Simulation summary

We ran r2SCAN+rVV10 on C₁₂H₉FOS₂ (P2₁) and found that its electron effective mass at 2° from the a axis is 2.3 mₑ, its conduction-band effective mass along b is 15 mₑ and its effective electron mass at 2° to the ab-plane normal is 24 mₑ. We ran DFT (r2SCAN) on trigonal lithium hexafluorozirconate and found that its mn* parallel to the (001) plane is 8.1 mₑ and its effective electron mass in the c direction is 16 mₑ. When AuS₂O₆F₂ (P1̄) is calculated with r2SCAN+rVV10, the electron effective mass at 9° from the a axis is 4.8 mₑ and the conduction-band effective mass 13° off the ac-plane normal is 45 mₑ. We ran r2SCAN+U on RbFeCl3·2H2O (Pcca) and found that its conduction-band effective mass along b is 14 mₑ.